formula; space group; system; functional; remark; result
MgO; Fm-3m; vacancy of Mg next to a vacancy of Mg, charge -2, spin 1, about D2h symmetry; HSE06; -; "sum of Mg atomic spin populations -0.01 electrons; sum of O atomic spin populations 2.01 electrons"
Si-Ge bond breaking by OH⁻(aq) in SiGe modeled as a Si(GeH₃)₂(OH)-GeH₃ cluster; -; 3 extra explicit H2O, [etchant] = 1 M, associative pathway; r2SCAN-D4/SMD//B3LYP-D4; this method missed its lab check; product-complex free energy at 25 °C, referenced to the free reactants -81.1 kJ mol⁻¹
F-adsorbed Mo(110) (θ = 28.6 F/nm², initially adsorbate-free surface); -; surface unit cell of 0.84 nm²; r2SCAN+rVV10; "a rebuilt layer, which a real surface needn't reach; this method missed its lab check on level shifts"; "Φ 6.83 eV; work function change relative to the unmodified surface 2.17 eV"
reaction H2O* + O* → 2 OH* on Mo/N-terminated β-Mo2N(001); -; -; rev-vdW-DF2; "this method missed its lab check; no saddle, as the path falls straight to the products; the top lies below the separated reactants or products"; Ea along the proposed path (from separately adsorbed reactants) -0.33 eV
amorphous Si₃N₄ with 4.3 NH₂ and 4.3 NH per 100 Å² of surface; -; "reaction RuO4 → RuO4* (in which the surface's Si-N bond parts) at a full inhibitor layer of 1,2,4-triazole (bound by triazole + NH2* → C2H2N3* + NH3; 3.4 per nm²), 1.16 nm² surface unit cell"; rev-vdW-DF2//r2SCAN+rVV10; "not checked against measurements; a structure isn't fully relaxed; from a constrained structure, not a true saddle; its edge-sharing tetrahedra may be unusually reactive; one patch of a glass that a learned potential made; the slab has a lower form"; "transition-state energy relative to the separated reactants 2.85 eV; Ea from the adsorbed state 3.33 eV; change in transition-state energy on inhibition, inhibited minus uninhibited, most favourable site on each surface 2.52 eV"
amorphous Ta3N5; -; reaction Ta-N + H2O → Ta-OH + H-N of one molecule with one Ta-N bond, at one 2.06 Å bond picked for a low transition state, with the attacked Ta bonded to 6 N, and the leaving N to 3 Ta at angles of 103° and 119° to the bond; PBE0-D3(BJ) on r2SCAN+rVV10 geometries; "barely checked against measurements; a learned potential made the glass; other bonds change too; probably about 0.2 eV too low, to judge by coupled cluster on molecules; the search is unsure in glasses with a metal; includes the molecule's move from another atom, where it may react more easily; the attacked bond doesn't fully break"; activation energy relative to the molecule's lowest-energy state next to the bond 0.31 eV
aqueous-phase oxidation of SiF₃-SiH₃ (a model cluster for silicon) by HO₂⁻ at the Si-Si bond; -; extra explicit H2O: 3, etchant: 1 mol/L, reaction type: multistep oxidation; ωB97M-V/SMD//B3LYP-D4; this method missed its lab check; "ΔE_elec of TS4 (Si–O cleavage) vs. separated reactants -102.1 kJ mol⁻¹; ΔE(INT4, adduct) vs. separated reactants -119.7 kJ mol⁻¹; electronic energy of the fifth transition state relative to the separated reactants (Si-O forms, Si-Si breaks, O-O breaks and H transfer) -70.7 kJ/mol; ΔE_elec of the product complex vs. separated reactants -679.1 kJ mol⁻¹"
wurtzite AlN; -; N-on-Al antisite, charge -1, spin 1/2, about Cs symmetry, nucleus: N with 2 N at 1.45 Å, part of the defect and with the most spin; r2SCAN on HSE06 geometries; -; "¹⁴N quadrupole coupling constant e²qQ/h 4.63 MHz; Voronoi spin population of the atom 0.623 electrons"
Al₂O₃(0001) (α phase, clean surface); -; O atom (bonded to C, and to Al of the surface) of intact adsorbed acetone, areal coverage of 0.73 per square nanometer; HSE06 ΔSCF on r2SCAN+rVV10 geometries; less sure, as electrons probably drifted into a level that the hole pulls down; "binding energy Eb of the oxygen 1s level with respect to the vacuum level of the surface without adsorbates (calibrated to one measured line) 539.05 eV; EB(O 1s) − EB(substrate O 1s) 3.82 eV"
4H polytype of SiC (P6₃mc) in which phosphorus occupies 0.781% of the carbon sites (3.8×10²⁰ dopants per cm³); -; r2SCAN cell dimensions of the dopant-free crystal, periodic neutral dopants, k site 4-fold coordinated by Si, local point group 3m, spin-orbit effects excluded; TASK on r2SCAN geometries; "not checked against measurements; another form is close in energy, and other methods may prefer it"; number of free electrons donated by each dopant atom 1
the aqueous cleavage of the Ge-Sn bond of Ge(OH)3-SnH3 (a cluster model of GeSn) by OH⁻; -; 3 further explicit waters, etchant at 1 mol/L, associative path; ωB97M-V/C-PCM//B3LYP-D4; this method missed its lab check; "Gibbs free energy barrier at 25 °C (largest rise from the reactants or any preceding minimum) 56.6 kJ mol⁻¹; lg(k/s⁻¹) per bond from Eyring theory at 25 °C and c(etchant) = 1 mol/L 2.9"
(110) surface of anatase (I41/amd) TiO2; -; bare, lowest termination found; r2SCAN+rVV10; not checked against measurements; surface energy 1.52 J/m²
Co(0001) (bare) versus SiOCH, represented by methylated amorphous SiO₂ with 2.8 Si–CH₃ and 1.4 OH per nm²; -; "initial uptake of bis(ethylcyclopentadienyl)ruthenium after the inhibitor ethanol (100 Pa; a layer with a one-molecule gap in each cell wherever it stays), P_prec = 10 Pa"; transition-state theory on rev-vdW-DF2//r2SCAN+rVV10 (no better than guessing on published processes); "this method missed its lab check on sticking probabilities; first steps on ideal surfaces, not a film's selectivity; one patch of a glass that a learned potential made; the limits are for a further step that takes 1 s or no time; the slab may have a lower form; this approach missed its lab check on selectivity; uptake on Co(0001) is rough; uptake on SiOCH is rough"; "lower bound on log10(r_uptake on Co(0001) / r_uptake on SiOCH) at 150 °C 3.5; upper limit of the log10 uptake-rate ratio Co(0001)/SiOCH at 150 °C 6.4"
Si(100)-(2×1), with one H on each dimer atom versus methylated amorphous SiO2 (a model of SiOCH), with 2.8 Si-CH3 and 1.4 OH per nm²; -; "initial uptake of Si2Cl6 after the inhibitor (dimethylamino)trimethylsilane (100 Pa; a layer with a one-molecule gap in each cell wherever it stays, which leaves SiOCH with none), precursor at 10 Pa"; transition-state theory on ωB97M-V//r2SCAN+rVV10 (no better than guessing on published processes); "r2SCAN+rVV10 missed its lab check on sticking probabilities; first steps on ideal surfaces, not a film's selectivity; one patch of a glass that a learned potential made; the limits are for a further step that takes 1 s or no time; the slab may have a lower form; this approach missed its lab check on selectivity"; "lower limit on log10 of the uptake rate on H-terminated Si normalized to that on SiOCH at 250 °C -9.9; lower limit on log10 of the uptake rate on H-terminated Si normalized to that on SiOCH at 400 °C -7.4; lower limit on log10 of the uptake rate on H-terminated Si normalized to that on SiOCH at 550 °C -5.8; log10 uptake rate ratio (H-terminated Si/SiOCH, 250 °C, upper bound) -6.5; log10 uptake rate ratio (H-terminated Si/SiOCH, 400 °C, upper bound) -4.8; log10 uptake rate ratio (H-terminated Si/SiOCH, 550 °C, upper bound) -3.7"
gas-phase ion-pair formation e⁻ + SeMe(SMe) → SeMe⁺ + SMe⁻ + e⁻; -; -; B2GP-PLYP-D3(BJ)//ωB97X-D3(BJ); not checked against measurements; thermodynamic threshold energy at 0 K 9.42 eV
C14 Be₂Re; -; relaxed using the r2SCAN functional; PBEsol + Boltzmann transport with a constant mean free path; the same calculation in r2SCAN missed its lab check; "apparent charge-carrier density from the modulus of the mean Hall constant at 295 K 9.00 ×10²² cm⁻³; ratio of Hall mobility to mean free path (in nm) at 295 K 0.725 cm²/Vs"
Si–Si bond breaking by HF attack on Si(OH)₃-SiH₂OH in water (cluster model for Si); -; 3 extra explicit H2O, [etchant] = 1 M, associative pathway; ωB97M-V/SMD//B3LYP-D4; this method missed its lab check; "electronic energy ΔE of the prereaction complex referenced to the free reactants -45.7 kJ mol⁻¹; electronic energy of TS1 (Si–F bond formation and H transfer) relative to the separated reactants -15.1 kJ mol⁻¹; electronic energy change from the separated reactants to the first intermediate (adduct) -40.8 kJ mol⁻¹; second-transition-state electronic energy ΔE measured from the isolated reactants (Si–Si bond scission) 7.1 kJ mol⁻¹; relative electronic energy of the second intermediate (bond cleaved, new group at the center, separated reactants set to zero) -17.0 kJ mol⁻¹; ΔE(TS3) vs. separated reactants (2 H transfers) -2.8 kJ mol⁻¹"
CaSi; Cmcm; interstitial Si; r2SCAN; "this method missed its lab check on diffusion in compounds; a lower path may exist; uses lower magnetic states in which it wasn't relaxed"; Em (∥ c) from the lowest metastable minimum on the path 0.19 eV
gas-phase dissociative electron attachment e⁻ + EtNH2 → CH2NH2 + CH3⁻; -; parent molecule: ethylamine; CCSD(T)//ωB97X-D3(BJ); not checked against measurements; thermodynamic threshold energy at 0 K 3.43 eV
hydrogenated amorphous silicon carbonitride (SiCN:H) with 39% H (modelled as Si36N22C28H54); -; reaction Si-CH3 + CH3OH → Si-OCH3 + CH4 of one molecule with one Si-CH3 bond, at one 1.87 Å bond picked for a low transition state, with the attacked Si bonded to 2 N and 2 C, and the leaving C to 3 H and 1 Si at angles of 109°, 110° and 114° to the bond; transition-state theory on r2SCAN+rVV10; "not checked against measurements; the glass is a bond-switching model; no tunnelling or back reaction"; "pre-exponential factor including the ZPE term at 25 °C (log10 of the value in s⁻¹) 14.6; log10 of the rate constant in s⁻¹ from the pre-reaction complex at 400 °C 1.5; decadic logarithm of the rate in s⁻¹, normalised per bond, with the dissolved molecules in equilibrium with 1 bar of gas at 400 °C -4.9; pre-exponential factor including the ZPE term at 400 °C (log10 of the value in s⁻¹) 13.8; log10 of the rate constant in s⁻¹ from the pre-reaction complex at 900 °C 6.5; decadic logarithm of the rate in s⁻¹, normalised per bond, with the dissolved molecules in equilibrium with 1 bar of gas at 900 °C -0.8"
a shorted capacitor of wurtzite Al0.67Sc0.33N (0001) on Pt(111) and under Ti-ended TiN(111); -; 8 cation planes thick, ordered alloy with zigzag chains of the rarer cation, fcc Pt and rock-salt TiN strained to fit the film, abrupt single-domain model; RPBE on r2SCAN+rVV10 geometries; "not checked against measurements; the top electrode is strained by up to 5.6%; such voltages were far off in lab checks, mostly with the wrong sign"; built-in voltage (ΦBn,top − ΦBn,bottom)/q at D = 0 -0.73 V
diffusion of the interstitial H in bulk diamond-cubic Si; -; charge 0; DD-PBE0; not checked against measurements; migration energy 0.39 eV
reactant adduct in the vapor-phase ligand-exchange step BBr₃ + AlCl₃ → BBr₂Cl + AlBrCl₂; -; singlet spin state; ωB97X-D3(BJ); -; "length of the B–Br bond that is cleaved in the reaction 1.96 Å; bond order (Mayer) of the B–Br bond broken on going from reactants to products 1.10; length of the Al–Cl bond that is cleaved in the reaction 2.10 Å; bond order (Mayer) of the Al–Cl bond broken on going from reactants to products 1.14; separation of the boron and chlorine atoms between which the reaction forms a bond 3.24 Å; MBO(B–Cl) for the bond formed during the reaction 0.06"
diamond-cubic Ge; -; N-vacancy complex, N↑ − N↓ equivalent to 1 μB at q = 0 and 0 μB at q = -1; HSE06 + one-dimensional multiphonon theory; "the spin is unsure; depends on the cell's size; from an extrapolated curve; near or past the s-wave limit, so it only shows fast capture; such values missed their lab check badly, and real capture can be far faster"; "hole trapping cross-section at 300 K, direct multiphonon mechanism, trap charge -1 before capture 4.5e-13 cm²; hole trapping cross-section at 150 K, direct multiphonon mechanism, trap charge -1 before capture 6.2e-13 cm²; hole trapping cross-section at 450 K, direct multiphonon mechanism, trap charge -1 before capture 3.3e-13 cm²; hole capture coefficient Cp at 300 K by direct multiphonon capture, initial charge state -1 8.5e-06 cm³/s; apparent activation energy Eσ for hole capture at charge -1, from the cross-section near 300 K -0.02 eV"